DFT results

rhombohedral gallium nitride (GaN) (R3m, #160), -1.6% (0001) biaxial strain
functional: r²SCAN
lattice constant a: 3.130 Å
lattice constant c: 39.21 Å
density: 6.268 g/cm³
mean distance to the nearest neighbour: 1.927 Å
shortest distance from Ga to its first shell of neighbours: 1.927 Å
longest distance from Ga to its first shell of neighbours: 1.945 Å
measured: unstrained GaN (hexagonal, P63mc): density = 6.1 g/cm³ (293 K)

cubic Lu-Nb-Al compound LuNbAl4 (F-43m, #216)
functional: MACE-MPA-0 (machine-learned potential)
longitudinal speed of sound in a polycrystal: 6.439 km/s
transverse speed of sound in a polycrystal: 3.790 km/s
elastic Debye temperature: 481.9 K

monoclinic Nb-W compound Nb6W (C2/m, #12)
functional: r2SCAN+rVV10
volume: 17.5 Å³ per atom

rhombohedral ordered In0.5Ga0.5S0.75Se0.25 (R3m, #160), -1% (0001) biaxial strain
functional: r2SCAN+D3(BJ)+SOC
calculated band gap: 1.45 eV